Calculations on the arsenic-sulfur pair (AsSi–SSi) in diamond cubic elemental silicon (charge 0, spin 1/2, about Cs symmetry, nucleus: S with 3 Si at 2.28 to 2.31 Å, part of the defect, 2.3 Å from the atom with the most spin) with r²SCAN on HSE06 geometries (remark: the cell is far too small for this state; the isotropic part lacks core polarization) yield an isotropic ³³S hyperfine coupling a of 152 MHz and an axial ³³S hyperfine coupling b (A∥ = a + 2b) of 1.95 MHz.